DFT results

HSE06 run on monoclinic HfO2, hydrogen-silicon pair (H_i–Si_Hf), total spin moment of 0 μB in the +1 charge state and 1 μB in the 0 charge state (remark: one charge is never the lowest (negative U)) finished: generalized coordinate change ΔQ, charge states +1/0 = 5.16 amu^½ Å, maximum atomic displacement between charge states +1 and 0 = 0.60 Å
HSE06 run on H_i near HfO2/In-terminated InAs(001), 4.7 Å into the amorphous HfO2 from interface 2, the lower cation-terminated (001) face of InAs against HfO2, bonded to 1 O at charge +1, bonded to 2 Hf at charge -1 (remark: one site in one model; one charge is only metastable; this method missed its lab check) finished: trap energy E_T − E_V for the +1/0 transition, with respect to the InAs valence band = 2.87 eV, energy from the +1/0 defect transition level up to the InAs CBM = -2.62 eV, defect level (+1/0) above E_V of a-HfO2 = 5.22 eV, separation between the amorphous HfO2 conduction-band edge and the +1/0 trap level, E_C − E_t = 0.33 eV, trap energy E_T − E_V for the +1/-1 transition, with respect to the InAs valence band = 1.20 eV, energy from the +1/-1 defect transition level up to the InAs CBM = -0.95 eV
r²SCAN run on Ge substituting for Al at the Σ3 (111)[1-10] symmetric tilt grain boundary in RhAl with the CsCl structure, Al-site substitution at the loosest site, GB area per solute 0.61 nm² (remark: not checked against measurements) finished: segregation energy relative to a substitutional site in bulk RhAl (negative = favorable segregation) = -0.85 eV
r2SCAN-D4/SMD//B3LYP-D4 run on attack by H2O2, with retention of its O–O bond, that ruptures the Y–O bond of an YF2(H2O)-OY(OH)2(H2O) cluster representing Y2O3 in aqueous medium, 3 additional explicit water molecules, 1 M etchant, pathway in which the metal first binds the incoming group (remark: this method missed its lab check; the change with temperature is unreliable; the metal has fewer neighbors than in many solids, so may react far more easily than its film; the metal may hold too few waters; ωB97M-V's barriers on metals are below measured ones; forms with a further bridge, which can be much lower, were left out) finished: log10 of the Eyring rate constant per bond (s⁻¹) at 80 °C and 1 M etchant = 7.2
r²SCAN run on amorphous oxide of In and Zn in the atomic ratio 1:3, O atom (bonded to 1 In and 3 Zn; 2.81 Å from the defect) at an O vacancy with one H 3.0 Å away (charge -1; as H on metal; the missing O was bonded to 1 In and 3 Zn; the metals nearest to the vacant site are Zn at 1.4 Å, Zn at 1.5 Å, In at 2.1 Å, Zn at 2.5 Å and Zn at 3.2 Å) (remark: such values missed their lab check; a learned potential made the glass; it may ionize in a larger cell; metals trap two of the electrons, and in HSE06 such forms are almost never as stable as charge +1) finished: C_Q(¹⁷O) = -3.49 MHz, quadrupolar asymmetry parameter η_Q = 0.48
LAK on r2SCAN geometries run on amorphous mixed oxide of indium, gallium and zinc in the atomic proportions 1:3:6, Ga atom (bonded to 4 O; 3.39 Å from the defect) at an O vacancy holding two H (charge +2; as one H on metal and a hydroxyl; the missing O was bonded to 1 Ga and 3 Zn; nearest metals Ga at 1.6 Å, Zn at 2.1 Å, Zn at 2.1 Å, Zn at 2.6 Å and In at 3.4 Å) (remark: such values missed their lab check; a learned potential made the glass) finished: ⁷¹Ga quadrupole coupling C_Q (eQV_zz/h) = -19.3 MHz
r2SCAN+rVV10 on rev-vdW-DF2 geometries run on bare Ni(111), ordered monolayer of the amine C8H19N (R-NH2 → RNH2*, R = octyl), 4.81 molecules per nm², 1 per cell (remark: not checked against measurements; uncertain by about 0.2 μB) finished: FM slab spin moment difference, coated minus uncoated = -0.3 μB per molecule
r²SCAN run on diffusion of the pair of substitutional P and a vacancy on Al sites along the Σ5 (310)[001] symmetric tilt grain boundary in CsCl-type IrAl (remark: not checked against measurements) finished: migration barrier E_m, [001] direction = 1.54 eV